Calculated properties

Task: estimate the r2SCAN+rVV10 result for glassy SiN0.493 (ρ = 2.723 g/cm³) (remark: a learned potential made the glass; this method failed its lab check; its conductivities tend to be low).
Answer: κAF at room temperature 0.914 W m-1 K-1 and thermal diffusivity α at room temperature 0.472 mm²/s

Task: estimate the r2SCAN+rVV10 result for amorphous Si73Al15Na12 oxide (remark: a learned potential made the glass; the cells have voids).
Answer: average Al Born effective charge Z* 2.60 e, average Na Born effective charge Z* 1.10 e, average O Born effective charge Z* -1.60 e and average Si Born effective charge Z* 3.11 e

Task: estimate the r2SCAN+rVV10 result for amorphous Si74Li20Ca6 oxide (remark: a learned potential made the glass).
Answer: cv (harmonic, 100 K) 0.293 J/(g K), cv (harmonic, 150 K) 0.459 J/(g K), cv (harmonic, 200 K) 0.596 J/(g K), cv (harmonic, 250 K) 0.709 J/(g K), cv (harmonic, 300 K) 0.802 J/(g K) and cv (harmonic, 400 K) 0.942 J/(g K)

Task: estimate the hybrid DFT (HSE06) result for a germanium substitutional on hafnium in glassy La2Hf2O7 (site average) (remark: this method failed its lab check; a learned potential made the glass).
Answer: (+1/0) level relative to the valence band maximum 0.78 eV, (+1/0) level's depth below the conduction band minimum 4.55 eV, (0/−1) level relative to the valence band maximum 4.24 eV, (0/−1) level's depth below the conduction band minimum 1.09 eV, (−1/−2) level relative to the valence band maximum 2.88 eV and (−1/−2) level's depth below the conduction band minimum 2.45 eV